Computed values

[BLYP] ordered Mg0.4Cd0.6Se0.2Te0.8 [R3m]: calculated bandgap = 0.61 eV
[PBEsol] Ba3CaSe4 [Pm-3m]: hole effective mass (harmonic mean over directions) = 0.429 m_e, polycrystalline shear modulus in the Voigt-Reuss-Hill approximation = 24.24 GPa, VRH-averaged elastic modulus E = 61.06 GPa, highest Γ-point phonon frequency of the simulation cell = 138.3 cm-1, ΔH_mix relative to BaSe (Fm-3m) and CaSe (Fm-3m) = 67.57 meV/atom, Poisson's ratio (Hill) = 0.259